Within WC, Pt6GaPb (No. 123) ((100) plane strained biaxially by +1.5%, remaining dimensions unchanged) is found to have a density of states within about 0.2 eV of the Fermi level of 0.530 states/eV per atom. As measured, MnB2 (P6/mmm) has an ordered moment of 2.6 μB (for Mn, 77 K). MnB2 (No. 191) was studied in DFT (r2SCAN) (remark: not the ground state), where its density of states within about 0.2 eV of the Fermi level equals 0.405 states/eV per atom, its mean Fermi velocity equals 3.213 10⁵ m/s, its spin polarisation near the Fermi level equals 52.55 % and its largest spin moment on one atom equals 2.986 μB. B1 SiC was studied in DFT (PBEsol), where its density of states within about 0.2 eV of the Fermi level equals 0.139 states/eV per atom and its energy relative to the zinc blende structure equals 655.9 meV/atom. W2MoSi6 (C2/m) (+2.4% uniaxial strain along [001]) was studied in BLYP (remark: doubtful), where its density of states within about 0.2 eV of the Fermi level equals 0.090 states/eV per atom. ordered Si0.5Ge0.25Sn0.25 (No. 160) (uniaxial [0001] strain of +1%) was studied in RPBE, where its density of states within about 0.2 eV of the Fermi level equals 0.051 states/eV per atom. WMoP2Cl2 (No. 187) was studied in DFT-LDA, where its density of states within about 0.2 eV of the Fermi level equals 0.684 states/eV per atom. HfZr2TiSi4 (Pmm2) (at 3 GPa) was studied in SCAN, where its density of states within about 0.2 eV of the Fermi level equals 0.373 states/eV per atom. Within DFT (PBEsol), A15 V3Pt (Pm-3n) is found to have a density of states within about 0.2 eV of the Fermi level of 1.409 states/eV per atom. Within DFT-LDA, Cu2S (No. 141) (biaxially strained by +0.75% in the (001) plane) is found to have a density of states within about 0.2 eV of the Fermi level of 0.052 states/eV per atom. Fe3CoB2 (No. 42) was studied in DFT-LDA, where its density of states within about 0.2 eV of the Fermi level equals 0.787 states/eV per atom, its spin polarisation near the Fermi level equals -1.33 % and its largest spin moment on one atom equals 1.604 μB. Within DFT (PBE), CSi3 (No. 156) ((0001) plane strained biaxially by +2.4%, remaining dimensions unchanged) is found to have a density of states within about 0.2 eV of the Fermi level of 0.112 states/eV per atom, an energy relative to the unstrained cell of 12.69 meV/atom and a mean in-plane stress, positive in tension of 5.607 GPa. VN (No. 187) (with the lattice vectors of NbN) was studied in DFT (r2SCAN) (remark: doubtful), where its density of states within about 0.2 eV of the Fermi level equals 0.154 states/eV per atom. Within DFT (PBEsol), GeSi3C (No. 8) (biaxially strained by +1% in the (001) plane) is found to have a density of states within about 0.2 eV of the Fermi level of 0.047 states/eV per atom, an energy relative to the unstrained cell of 2.286 meV/atom and a mean in-plane stress, positive in tension of 2.193 GPa. Within DFT (PBE), Pd3Au3Sn2 (No. 25) (biaxially strained by -2.4% in the (001) plane) is found to have a density of states within about 0.2 eV of the Fermi level of 0.420 states/eV per atom. Within DFT (PBE), LaSbTe (No. 129) (biaxially strained by +0.8% in the (110) plane) (remark: doubtful) is found to have a density of states within about 0.2 eV of the Fermi level of 0.219 states/eV per atom. Within DFT (PBEsol), NaLiTi2O4 (No. 12) is found to have a density of states within about 0.2 eV of the Fermi level of 0.440 states/eV per atom.